DFT results

Within PBEsol, CuFeBi [#129] is found to have an aggregate compressional wave velocity V_P of 3.629 km s⁻¹, a transverse acoustic velocity v_T in polycrystalline form of 1.909 km s⁻¹ and a Debye temperature from elastic constants of 248.2 K.
Within r2SCAN, BaEuAg₂Cu₂Ge₄ [#21] is found to have an aggregate compressional wave velocity V_P of 4.105 km s⁻¹, a transverse acoustic velocity v_T in polycrystalline form of 2.282 km s⁻¹ and a Debye temperature from elastic constants of 276.8 K.
Within PET-OMat-S (machine-learned potential), LiPt₃ [#221] is found to have an aggregate compressional wave velocity V_P of 4.125 km s⁻¹, a transverse acoustic velocity v_T in polycrystalline form of 2.073 km s⁻¹ and a Debye temperature from elastic constants of 283.6 K.
Pd₇Ge [#225] was studied in GFN1-xTB (tight binding), where its aggregate compressional wave velocity V_P equals 3.752 km s⁻¹, its transverse acoustic velocity v_T in polycrystalline form equals 1.146 km s⁻¹ and its Debye temperature from elastic constants equals 156.4 K.
cubic inverse perovskite Ca₃GeO was studied in MACE-MPA-0 (machine-learned potential), where its aggregate compressional wave velocity V_P equals 6.222 km s⁻¹, its transverse acoustic velocity v_T in polycrystalline form equals 3.818 km s⁻¹ and its Debye temperature from elastic constants equals 448.7 K.
PdFe₁₅ [#221] was studied in MACE-MPA-0 (machine-learned potential), where its aggregate compressional wave velocity V_P equals 6.099 km s⁻¹, its transverse acoustic velocity v_T in polycrystalline form equals 3.262 km s⁻¹ and its Debye temperature from elastic constants equals 471.9 K.
Ir3Ni3Cd2 [Pmmm] was studied in PBEsol, where its aggregate compressional wave velocity V_P equals 4.609 km s⁻¹, its transverse acoustic velocity v_T in polycrystalline form equals 2.166 km s⁻¹ and its Debye temperature from elastic constants equals 302.4 K.
Within r2SCAN, Pb₇SnSe₈ [#225] (cell parameters taken from Pb₇SnS₈) is found to have an aggregate compressional wave velocity V_P of 3.800 km s⁻¹, a transverse acoustic velocity v_T in polycrystalline form of 2.013 km s⁻¹ and a Debye temperature from elastic constants of 224.9 K.
LiVPtZn [F-43m] was studied in LDA, where its aggregate compressional wave velocity V_P equals 5.097 km s⁻¹, its transverse acoustic velocity v_T in polycrystalline form equals 2.686 km s⁻¹ and its Debye temperature from elastic constants equals 382.7 K.
MnFePtPd [#44] was studied in PBEsol, where its aggregate compressional wave velocity V_P equals 4.632 km s⁻¹, its transverse acoustic velocity v_T in polycrystalline form equals 2.368 km s⁻¹ and its Debye temperature from elastic constants equals 331.4 K.
Ga₆P₄SbAs [#21] was studied in r2SCAN, where its aggregate compressional wave velocity V_P equals 5.581 km s⁻¹, its transverse acoustic velocity v_T in polycrystalline form equals 3.298 km s⁻¹ and its Debye temperature from elastic constants equals 388.5 K.
Within MACE-MPA-0 (machine-learned potential), ScAuLiAl [F-43m] is found to have an aggregate compressional wave velocity V_P of 4.714 km s⁻¹, a transverse acoustic velocity v_T in polycrystalline form of 2.657 km s⁻¹ and a Debye temperature from elastic constants of 343.6 K.